{"formula": "wurtzite AlN with 4.17% Hf on the cation sublattice and 4.17% C on the anion sublattice", "case": "stress-free, Al46Hf2C2N46 SQS supercell, one configuration", "xc": "r2SCAN+rVV10", "effective coordination number of C": 4.0, "mean bond length of C [Å]": 1.946}
{"formula": "wurtzite AlN with Ti on 4.17% of the cation sites and C on 4.17% of the anion sites", "case": "stress-free, one quasi-random Al46Ti2C2N46 cell", "xc": "r2SCAN+rVV10", "effective coordination number of C": 4.0, "mean bond length of C [Å]": 1.927}
{"formula": "tetragonal (P42/nmc) Hf0.5Zr0.5O2 with C on 3.12% of the cation sites", "case": "stress-free, one quasi-random Zr16Hf15CO64 cell", "xc": "r2SCAN+rVV10", "remark": "the tetragonal cell is distorted, and is tetragonal only on average", "effective coordination number of C": 3.0, "mean bond length of C [Å]": 1.292, "effective coordination number of Hf": 6.5, "mean bond length of Hf [Å]": 2.126, "effective coordination number of Zr": 6.3, "mean bond length of Zr [Å]": 2.136}
{"formula": "wurtzite AlN with Ti on 2.08% of the cation sites and C on 2.08% of the anion sites", "case": "stress-free, one quasi-random Al47TiCN47 cell", "xc": "r2SCAN+rVV10", "effective coordination number of C": 4.0, "mean bond length of C [Å]": 1.927}
{"formula": "C-doped monoclinic ZrO2 (P21/c) with 3.12% of cation sites substituted", "case": "stress-free, Zr31CO64 SQS supercell, one configuration", "xc": "r2SCAN+rVV10", "effective coordination number of C": 3.0, "mean bond length of C [Å]": 1.284, "effective coordination number of Zr": 6.7, "mean bond length of Zr [Å]": 2.140, "effective coordination number of O": 3.3, "mean bond length of O [Å]": 2.098}
{"formula": "wurtzite AlN with Si on 8.33% of the cation sites and C on 8.33% of the anion sites", "case": "stress-free, one quasi-random Al44Si4C4N44 cell", "xc": "r2SCAN+rVV10", "effective coordination number of C": 3.8, "mean bond length of C [Å]": 1.883}
{"formula": "rock salt AlN with Hf on 8.33% of the cation sites and C on 8.33% of the anion sites", "case": "stress-free, one quasi-random Al44Hf4C4N44 cell", "xc": "r2SCAN+rVV10", "effective coordination number of C": 5.8, "mean bond length of C [Å]": 2.071}